Computed values

B-N bond breaking by HF(aq) plus H3O⁺(aq) in SiBN modeled as a B(OH)2-NHSiH3 cluster, 3 additional explicit water molecules, 1 M preassociated etchant, associative pathway by ωB97M-V/C-PCM//B3LYP-D4 (remark: this method missed its lab check; the change with temperature is unreliable) → base-10 logarithm of the per-bond Eyring rate in s⁻¹ at 80 °C and a pre-associated etchant concentration of 1 mol L⁻¹ 6.2
amorphous SiO2 with 4.1 OH per nm², reaction O-H* + AlMe3 → O-AlMe2* + CH4 (AlMe3 = trimethylaluminium), 1.45 nm² cell by rev-vdW-DF2//r2SCAN+rVV10 (remark: r2SCAN+rVV10 missed its lab check on barriers; one patch of a glass that a learned potential made; the slab has a lower form) → E_a from the adsorbed state 0.16 eV, saddle-point energy relative to the isolated reactants -0.79 eV
gaseous Fe(NO), name: nitrosyliron by r2SCAN-D4//ωB97X-D3(BJ) (remark: the doublet is spin-contaminated, so the true gap may differ much; a ground state's spin is unsure) → electronic spin-state splitting E_doublet − E_quartet 0.07 eV
zinc blende Al0.67Sc0.33N with Mg on 12.5% of the cation sites and compensating vacancies on 4.17% of the N sites, stress-free, one quasi-random Al26Sc16Mg6N46 cell by PBEsol (remark: not checked against measurements) → ΔE vs. wurtzite (B4) 126.0 meV per formula unit
Cl atom loss from gaseous HfH2Cl2 to form HfH2Cl by ωB97M-V//ωB97X-D3(BJ) (remark: not checked against measurements) → bond dissociation energy at 0 K 5.53 eV
amorphous InGaZnO4 of low density (5.53 g/cm³), In atom (neighbours O at 2.05, 2.07, 2.18, 2.19 and 2.23 Å; nearest metal In at 3.14 Å; 2.35 Å from the defect) at an O vacancy (charge +2; the missing O was bonded to 3 In; nearest metals In at 2.3 Å, In at 2.4 Å, In at 3.0 Å, Ga at 3.5 Å and In at 3.6 Å) by r2SCAN (remark: such values missed their lab check, which had only other elements; a learned potential made the glass; includes a lasting rearrangement of the glass; the sign means little, as η is near 1) → nuclear quadrupole interaction constant C_Q(¹¹⁵In) -159 MHz, η_Q 0.95
second transition state in the aqueous cleavage of the Si-N bond of Si(OSiH3)(NH2)2-NHSiH3 (a cluster model of silicon oxynitride) by HF, 3 further explicit waters, etchant at 1 mol/L, associative path; at this point: Si-O forms and 2 H transfers by ωB97M-V/SMD//B3LYP-D4 → WBI of the Si–N bond to the leaving group 0.76, intrinsic atomic orbital (IAO) charge on the Si center 1.86 e, IAO charge on the leaving N -1.20 e, bond order (Wiberg) of the nascent Si–O bond 0.05
an isolated pair of neutral Cl and Xe atoms, lowest electronic state found, head-on collision, by centre-of-mass energy by scalar-relativistic PBE0 (remark: not checked against measurements) → minimum approach distance at an energy of 1000 eV 0.594 angstrom, minimum approach distance at an energy of 3000 eV 0.3994 angstrom